DFT results

uranium cobalt beryllium silicide U2Co3BeSi4 [P-4m2] by DFT (r2SCAN) -> DOS at the Fermi level (SOC included) 0.71 per eV per atom
copper magnesium chromium oxide CuMg30CrO32 [P4/mmm] by r²SCAN+U -> ΔH_f -2.94 eV/atom
KGdCoO3 [Cmcm] by DFT (r2SCAN) -> avg. spin mag. moment per Gd (own + induced) 6.97 μ_B, avg. spin mag. moment per Co (own + induced) 2.97 μ_B
vanadium chromium arsenide VCrAs2 [Pmc21] by DFT (r2SCAN) (remark: metallic, and in good metals electrons carry most of the heat) -> B/G 1.23, longitudinal speed of sound 5.55 km s⁻¹, transverse speed of sound 3.46 km s⁻¹, average sound speed v_avg 3.81 km s⁻¹, Debye temperature (Θ_D) 447 K, lower limit of lattice thermal conductivity 1.1 W/mK